Compound, Method, Remark, Migration energy of the Sn–vacancy pair on Mo sites along [1-10] [eV], Migration energy of the Sn–vacancy pair on Mo sites along [11-1] [eV]
intergranular diffusion of tin along the Σ3(112)[1-10] symmetrical tilt boundary of bcc molybdenum, RPBE, the same calculation in r2SCAN missed its lab check, 1.68, 1.42